Computed values

At the RPBE level, a single Al adatom at a B step (with a triangular microfacet) of Ir(111) shows an energy at the step's foot relative to the terrace of -0.822 eV.
At the r2SCAN+rVV10 level, a single Bi adatom at a type-A step edge (square microfacet) of Au(111) shows an energy at the step's foot relative to the terrace of -0.844 eV.